Calculated properties

crystal	symmetry	system	functional	remark	result
Nb	Im-3m	in shear on (001) along [100], other stresses relaxed	r2SCAN	the structure may change to another form before the highest stress	strain energy (at 4.4% shear strain) 1.1 meV/atom; strain energy (at 5.2% shear strain) 1.4 meV/atom; strain energy (at 6.1% shear strain) 1.7 meV/atom; strain energy (at 7% shear strain) 2.0 meV/atom; strain energy (at 10.5% shear strain) 6.4 meV/atom; strain energy (at 14% shear strain) 17.8 meV/atom
pair of neutral Rh and Pb atoms in vacuum	-	lowest electronic state found, relative to the separate atoms	scalar-relativistic CCSD(T)	not checked against measurements; lacks spin-orbit coupling, which matters here	interaction energy (1.8 Å apart) 6.160 eV; interaction energy (2 Å apart) 0.086 eV; interaction energy (2.2 Å apart) -2.190 eV
bare a-InGaZnO$_4$ surface	-	C atom (in CH3; bonded to 3 H, and to 2 Zn of the surface) of the adsorbed product of the step AlMe2* → AlMe* + Me* (earlier: AlMe3 monomer dissociates at its bond to Me), coverage 0.86 per nm²	r2SCAN+rVV10	one small patch, and a learned potential made the glass; the product may have lower forms	shortest bond length C-H 1.09 Å; longest bond length C-H 1.10 Å; shortest bond length C-Zn (to the surface) 2.04 Å; longest bond length C-Zn (to the surface) 2.22 Å; height above the adsorbate-free surface's top heavy atom 0.4 Å
gaseous TaCl4Br	-	name: bromotetrachlorotantalum	ωB97M-V//ωB97X-D3(BJ)	-	change in the cation's energy on relaxing from the neutral's geometry -1.01 eV; change in the anion's energy on relaxing from the neutral's geometry -0.26 eV
bare Ru(0001) slab	-	C atom (in C6H7; bonded to 3 C, and to Ru of the surface) of reacted Pt(MeCp)Me3 (split into C2H6Pt (on Ru), C6H7 (on Ru) and CH3 (on Ru)), coverage 0.99 per nm²	PBEsol ΔSCF on r2SCAN+rVV10 geometries	its lab check passed, but had no case like this; other products may be lower	core-level C 1s binding energy (from the Fermi level, calibrated to one measured line) 284.33 eV
the Σ51 (117)[1-10] symmetric tilt grain boundary in CsCl-type RhAl	-	-	RPBE	not checked against measurements	grain boundary energy 1.124 J/m²
wurtzite AlN with 16.7% In on the cation sublattice	-	(0001) film at +1% biaxial strain, one quasi-random Al40In8N48 cell, uniform polarization reversal through the layered hexagonal structure	PBEsol	the same calculation in r2SCAN+rVV10 missed its lab check; real films switch at far lower fields	intrinsic coercive field from the path's steepest slope (forward) 32.9 MV/cm; intrinsic coercive field from the path's steepest slope (backward) 32.9 MV/cm
4H-SiC	-	Ca substituting for Si (CaSi), 4H polytype, quasi-cubic (k) Si site, charge +1, 3 unpaired electrons	PBEsol (partly with r2SCAN force constants) + T-matrix	not checked against measurements; the defect's scattering is probably a little low; a weak resonance can come from the cell's size; leaves out scattering by the defect's spin or reorientation; from a small supercell, whose images affect the defect strongly	resonant phonon-scattering frequency 3.9 THz
reaction [Pd(H$_2$O)$_4$]²⁺ + C$_3$H$_3$N$_2$⁻ ⇌ [Pd(C$_3$H$_4$N$_2$)(OH)(H$_2$O)$_2$]⁺ + H$_2$O in aqueous solution	-	ligand, in any protonation state: pyrazole	ωB97M-V/SMD//B3LYP-D4 with no outer waters	this method missed its lab check; the method's mean absolute error on like measurements is 8.1 log units	log10 of the binding constant at 25 °C 30.5; standard Gibbs energy of reaction at 25 °C -174.1 kJ/mol
BaZnPb	P6$_3$/mmc	r2SCAN structure	r2SCAN+SOC	-	product ρλ of resistivity and mean free path (constant mean free path, along a) 100 ×10⁻¹⁶ Ω m²; product ρλ of resistivity and mean free path (constant mean free path, along c) 191 ×10⁻¹⁶ Ω m²; product ρλ of resistivity and mean free path (constant mean free path, from the conductivity's mean over directions) 119 ×10⁻¹⁶ Ω m²
a-SiO$_2$ with 4.1 surface OH sites per nm²	-	band of the twist of CH2 bonded to C and Si (mixed with the rock of CH3 bonded to C; the lower in wavenumber of 2 such; one mode per cell) at the reacting site after the step O-H* + Si(nPr)Cl3 → O-Si(nPr)Cl2* + HCl, 1.5 nm² cell	rev-vdW-DF2	such values missed their lab check in r2SCAN+rVV10; one small patch, and a learned potential made the glass; the product may have lower forms	harmonic wavenumber 986 cm-1
hydroxylated monoclinic HfO2(-111), with 2.3 terminal OH and 2.3 bridging OH per nm²	-	reaction O-H* + AlMe3 → O-AlMe2* + CH4 (first ligand exchange), 1.31 nm² cell	RPBE//r2SCAN+rVV10	not checked against measurements	adsorption energy before reaction (negative if bound) -0.23 eV; reaction energy (from the separated reactants to the separated products) -1.90 eV; reaction energy (from the separated reactants to the separated products, at the best site found) -2.39 eV; reaction energy (from the separated reactants to the adsorbed products, before desorption) -1.81 eV; desorption energy of the gaseous product -0.09 eV
monoclinic ZrO$_2$	-	Si substituting for Zr paired with a native O interstitial ($\mathrm{Si_{Zr}}$–$\mathrm{O_{i}}$), charge -2, on the O site with 3 Zr at 2.05 to 2.16 Å, atom: Zr with 8 O at 2.05 to 2.36 Å, 1.9 Å from the defect	r2SCAN ΔSCF	such values missed their lab check, which had only other elements	core-level Zr 3d binding-energy shift (relative to the perfect crystal) -0.47 eV; initial-state part of the Zr 3d shift (relative to the perfect crystal) -0.38 eV; final-state (screening) part of the Zr 3d shift (relative to the perfect crystal) -0.09 eV
MeNH2 adsorbed on Si(100)-(2×1), with one OH and one H on each dimer, and every OH on the same side of the row	-	coverage 0.85 per nm², intact	RPA+rSE@PBEsol//r2SCAN+rVV10	not checked against measurements	adsorption energy (negative if bound) -0.79 eV
the reaction SiFI2* → SiFI* + I* on Si-terminated NbSi2(10-12)	-	-	harmonic transition-state theory on optB88-vdW//rev-vdW-DF2	the same calculation in rev-vdW-DF2 missed its lab check on barriers; the saddle has no imaginary mode on a rigid slab; the barrier may be too low, as DFT didn't follow the whole path	log10 of the forward rate constant in s⁻¹ (200 °C) 10.1; log10 of the forward rate constant in s⁻¹ (300 °C) 10.5; log10 of the forward rate constant in s⁻¹ (400 °C) 10.8; log10 of the backward rate constant in s⁻¹ (300 °C, per site at unit coverages) 7.1
wurtzite ZnO with 8.33% Ca on the cation sublattice	-	stress-free, one quasi-random Zn44Ca4O48 cell	LDA	the same calculation in HSE06 missed its lab check	calculated band gap (counting any defect levels) 1.06 eV
wurtzite AlN co-doped with Zn (4.17% of cation sites) and Ti (4.17% of cation sites)	-	stress-free, one quasi-random Al44Zn2Ti2N48 cell, single domain	PBEsol	not checked against measurements	elastic constant C11 362 GPa; elastic constant C12 138 GPa; elastic constant C13 111 GPa; elastic constant C33 332 GPa; elastic constant C44 105 GPa
aqueous etch step in which water breaks the Ge-O bond of Ge(OH)$_2$F-OSiH$_3$ (cluster model for SiGe oxide)	-	3 further explicit waters, in pure water, associative path	LC-ωPBE-D3(BJ)/SMD//B3LYP-D4	this method missed its lab check	Gibbs energy of the reactant complex relative to the separated reactants (25 °C) 11.6 kJ/mol; Gibbs energy of the first transition state relative to the separated reactants (Ge-O forms, 25 °C) 21.8 kJ/mol; Gibbs energy of the first intermediate relative to the separated reactants (adduct, 25 °C) -0.3 kJ/mol; Gibbs energy of the second intermediate relative to the separated reactants (adduct, 25 °C) 18.5 kJ/mol; Gibbs energy of the third intermediate relative to the separated reactants (adduct, 25 °C) 19.1 kJ/mol; Gibbs energy of the fourth transition state relative to the separated reactants (Ge-O breaks, 25 °C) 29.6 kJ/mol
gas-phase dissociation ZnCl2(NCMe)⁻ (in loosely held pieces) → ZnCl2⁻ + MeCN	-	NCMe: acetonitrile	ωB97M-V//ωB97X-D3(BJ)	not checked against measurements	dissociation energy at 0 K 0.51 eV
reaction CH$_3$CHF$_2$(g) + e⁻ → CH$_3$CHF⁺(g) + F⁻(g) + e⁻	-	parent molecule: 1,1-difluoroethane	CCSD(T)//ωB97X-D3(BJ)	not checked against measurements	thermochemical threshold energy at 0 K 9.72 eV
a-InGaZnO (In:Ga:Zn = 2:2:1)	-	Zn atom (bonded to 5 O at 1.98 to 2.18 Å), defect-free, quenched sample 8	LAK on r2SCAN geometries	such values missed their lab check; a learned potential made the glass	quadrupole coupling C_Q of ⁶⁷Zn -22.4 MHz
breaking of the In-O bond in a cluster model of In$_2$O$_3$, In(OH)F(H$_2$O)-OIn(OH)$_2$(H$_2$O), on reaction with HCl in the aqueous phase	-	3 further explicit waters, etchant at 1 mol/L, its parts already together, a path on which the metal first binds the new group	LC-ωPBE-D3(BJ)/SMD//B3LYP-D4	this method missed its lab check; the metal has fewer neighbors than in many solids, so may react far more easily than its film; the metal may hold too few waters; ωB97M-V's barriers on metals are below measured ones; forms with a further bridge, which can be much lower, were left out	Gibbs energy barrier at 25 °C (largest rise from the reactants or any minimum reached first) 43.2 kJ/mol; log10 of the Eyring rate per bond in s⁻¹ (25 °C, 1 mol/L of preassociated etchant) 5.2
OH-terminated β-Ga$_2$O$_3$(010) with 5.8 terminal OH/nm² plus 5.8 bridging OH/nm²	-	reaction O-H* + Si2Cl6 → O-Si(SiCl3)Cl2* + HCl (first ligand exchange; SiCl3 = trichlorosilyl), 1.37 nm² cell	transition-state theory on ωB97M-V//r2SCAN+rVV10	r2SCAN+rVV10 missed its lab check on barriers; a lower path may exist	log10 of the rate constant of crossing the barrier in s⁻¹ (from the adsorbed state, 100 °C) 11.6; log10 of the rate constant of crossing the barrier in s⁻¹ (from the adsorbed state, 200 °C) 11.8; log10 of the rate constant of crossing the barrier in s⁻¹ (from the adsorbed state, 300 °C) 11.9; log10 of the rate constant of crossing the barrier in s⁻¹ (from the adsorbed state, 400 °C) 12.0
ordered InAs$_{0.25}$P$_{0.75}$	P-43m	B substituting for P (BP), an ordered alloy	DD-RSH-CAM	-	transition level above valence band (-1/-2) 0.60 eV; transition level below conduction band (-1/-2) 0.58 eV